DFT results

r2SCAN+rVV10 run on RbMnSb [P4/nmm], neutral H interstitial, under -1.5% of biaxial strain in the (001) plane (on the ordered crystal's own axes), 24-atom cell finished: calculated widest gap near the Fermi level = 0.538 eV, calculated gap between filled and empty levels = 0.538 eV
MACE-MPA-0 (machine-learned potential) run on Al4GeO8 [C2/m] finished: volume = 10 Å³/atom
PBE+D3(BJ) run on AgInGe2O6 [R-3] finished: mean electron effective mass = 0.31 m_e
DFT (PBE) run on Ga3Al3Sb3BiAs2 [Cm] finished: formation energy = -0.2 eV/atom